Within SCAN+rVV10, the Ag-Cd-In-Ga compound Ag2Cd2InGa (Pm) (+3.6% biaxial strain in the (001) plane) is found to have a density of electronic states g(E) within roughly 0.2 eV on either side of the Fermi level of 0.326 states/eV per atom.
C28H30O2S2 (P-1) was studied in r²SCAN+D3(BJ), where its direction-averaged hole mass mh (harmonic mean) equals 2.191 m_0.
zinc tin mercury sulfide (Zn3SnHg2S6) (P1) (-1.2% uniaxial strain along [100]) was studied in DD-r²SCANH, where its computed band gap equals 1.57 eV.
Within r2SCAN, gamma-Nb4N3 (I4/mmm) (-0.75% uniaxial strain along [110]) is found to have a mean strain normal to the load axis of 0.208 %.
Within WC, lanthanum oxide (LaO2) (C2/m) is found to have a cell volume per atom of 15.2 Å3/atom.
Ga4AlAsSb4 (Imm2) was studied in r2SCAN, where its cell volume per atom equals 27.7 Å3/atom.
Tl2RhCl2Br4 (C2/m) was studied in PBEsol, where its formation energy per atom equals -0.74 eV atom⁻¹.
titanium niobium aluminum carbide (TiNb2AlC3) (R3m) was studied in r2SCAN, where its formation energy per atom equals -0.45 eV atom⁻¹.